Calculated properties

| Formula | Case | Functional | Si–Ge distance for the bond formed in the reaction, in the product [Å] |
|---|---|---|---|
| H-covered Ge(111) | reaction Si(SiH3)4(g) + H* → Si(SiH3)3* + SiH4(g) (exchange with a surface group; the two bonds swap partners) at a surface Ge atom, 1.25 nm² surface cell | r2SCAN+rVV10 | 2.41 |